(010)-oriented BaSi6ON8 surface in Imm2, No. 44, terminated by 2 N over N, from the bulk band edges / HSE06 / EA 1.13 eV
Bi2GeO5 in Cmc2_1, No. 36, Ge antisite on the Bi site / r²SCAN with HSE06 band edges / ZPL (h⁺ capture at q = -1) 1.99 eV / lattice reorganization energy λ (h⁺ capture, initial q = -1) 1.24 eV / average phonon energy for hole capture in charge state -1 44 meV / Huang–Rhys factor (lower bound) for hole capture in the -1 charge state 27.9 / classical barrier ΔE_b for non-radiative hole capture in the -1 charge state 0.11 eV / luminescence peak if a centre of charge -1 captures a hole radiatively 0.75 eV